DFT results

r²SCAN0 run on yavapaiite-type BaGeO8P2 (C2/m, #12) finished: ΔHf = -2.63 eV atom⁻¹
r²SCAN run on GeNiTa (Pnma, #62) finished: ΔHf = -0.45 eV atom⁻¹
r²SCAN run on Hf2Mn3Re (P63/mmc, #194) finished: ΔHf = -0.28 eV atom⁻¹
r²SCAN+rVV10 run on Pm3Te2Tl (C2/c, #15) finished: ΔHf = -1.34 eV atom⁻¹
r²SCAN run on Fe3Zn10 (Fmm2, #42) finished: ΔHf = -0.02 eV atom⁻¹
r²SCAN+rVV10 run on HgTe4Y5 (I4/m, #87) finished: ΔHf = -1.40 eV atom⁻¹
r²SCAN run on GaO3Si (I41/a, #88) finished: ΔHf = -2.39 eV atom⁻¹
r²SCAN run on Al2GeS (I-42d) finished: ΔHf = -0.51 eV atom⁻¹